First-principles data

BiBaLiCl₆ (space group P312, No. 149) was studied in r2SCAN+rVV10, where its nearest neighbours (Li–Cl) equals 2.57 Å, its nearest neighbours (Bi–Cl) equals 2.71 Å and its nearest neighbours (Ba–Cl) equals 3.07 Å.
antimony(III) sulfate (space group R3̄c, No. 167) was studied in r²SCAN, where its nearest neighbours (S–O) equals 1.45 Å and its nearest neighbours (Sb–O) equals 2.06 Å.
KLuFeO3 (space group Cmcm) was studied in r2SCAN+U, where its nearest neighbours (Fe–O) equals 1.89 Å, its nearest neighbours (Lu–O) equals 2.22 Å and its nearest neighbours (K–O) equals 2.76 Å.
Al₃PdIr₂Y₃ (space group P6̄2m, No. 189) was studied in r²SCAN, where its nearest neighbours (Pd–Al) equals 2.65 Å, its nearest neighbours (Ir–Al) equals 2.72 Å and its nearest neighbours (Y–Ir) equals 2.92 Å.